Formula  Space group  Case  Method  Remark  Result
cubic PdCoSi  F-43m, #216  in the IrPdSi lattice  LDA  -  DOS within ~0.2 eV of EF 0.751 states/eV per atom; average Fermi velocity 3.706 10⁵ m/s; largest on-site spin moment 0.000 Bohr magnetons
ZnGeN2  I-42d  -  r²SCAN  -  ΔHf -0.33 eV atom⁻¹
Pb4HgS2Se3  R3m  -  HSE06  -  theoretical electronic band gap 1.27 eV
cubic PtRu3  Pm-3m, #221  -  HSE06  -  DOS within ~0.2 eV of EF 0.741 states/eV per atom; average Fermi velocity 7.538 10⁵ m/s
monoclinic ordered Lu2Pt2Al0.5Ga0.5  C2/m, #12  -  vdW-DF2  doubtful: it includes the strain energy of another functional's geometry  mixing enthalpy with respect to Immm Lu2Pt2Al and Immm Lu2Pt2Ga -3.064 meV per atom
orthorhombic AlTe  Fmm2, #42  -  PET-MAD-S 1.6 (machine-learned potential)  doubtful: it includes the strain energy of another functional's geometry  ΔHf -0.47 eV atom⁻¹
orthorhombic ordered Mg0.5Zn0.5Hf1.25Zr0.75  Imm2, #44  -  PBEsol  -  compression modulus 87 GPa
tetragonal CuRh2Ta  P4/mmm, #123  -  optB88-vdW  -  mean atomic volume 14.4 Å3/atom
tetragonal CuTiZr4  P4/mmm, #123  -  PBEsol  doubtful  intrinsic resistivity at 300 K 120.1 μΩ-cm
In3Al2P2As3  Imm2  +4.5% shear strain between [100] and [001]  HSE06  -  theoretical min. direct gap 1.375 eV; strain-induced change in total energy 7.568 meV per atom; shearing stress (τ) 2.150 GPa
cubic ZnPtV6  Pm-3, #200  -  WC  -  DOS within ~0.2 eV of EF 1.364 states/eV per atom
triclinic InLiK2Br2Cl4  P1, #1  -  MACE-MPA-0 (machine-learned potential)  -  min. optical phonon freq. at Γ (imag. as negative) 32.09 1/cm
orthorhombic Ge2N2O  Imm2, #44  -  HSE06  -  theoretical min. direct gap 4.635 eV
TaW2B6  R-3m  -1% uniaxial strain along [11-20]  r²SCAN  without LO-TO splitting  highest optical phonon frequency at Γ 917 1/cm
rhombohedral WCoF6  R-3, #148  -  r²SCAN  -  ΔHf -2.46 eV atom⁻¹
tetragonal Cu2NaPSe4  I-42m, #121  -  HSE06  -  ρ 4.538 g/cm³; average nearest-neighbour interatomic distance 2.364 Å; unit-cell parameter a 6.156 Å; cell parameter along the c axis 9.598 Å; mean separation ⟨d⟩ between selenium and its 3 closest neighbors 2.385 Å
Bi2S2Te  C2/m  -  rVV10  doubtful: it relaxed to a cell whose proportions differ from the given one's by over 8%; without LO-TO splitting  highest optical phonon frequency at Γ 226 1/cm
trigonal Pb3Mg3Se5Te  P3m1, #156  -  HSE06  -  theoretical min. direct gap 1.919 eV; harmonic mean of the directional hole effective masses 0.935 m_e
trigonal ZnMg5O6  P-3m1, #164  external pressure of 5 GPa  DSH  -  theoretical min. direct gap 7.301 eV
rhombohedral ordered Mg0.2Zn0.8S0.4Se0.6  R3m, #160  -  SG4  -  CBM effective mass 0.13 m_e
tetragonal Ga2Ti6C  P4/mmm, #123  -  HSE06  -  min. optical phonon freq. at Γ (imag. as negative) 141.5 1/cm
rhombohedral Pd3Se2  R32, #155  -  HSE06  -  ΔHf -0.40 eV atom⁻¹
orthorhombic ordered Ba0.5Ca0.5IrGe3  Amm2, #38  -  HSE06  -  theoretical electronic band gap 0.00 eV
tetragonal ordered In0.5Al0.5Sb0.25As0.75  P-4m2, #115  ε_[001] = +1.5%, uniaxial  vdW-DF3-opt2  doubtful: the gap is so narrow that the bands may be crossed or inverted  theoretical electronic band gap 0.04 eV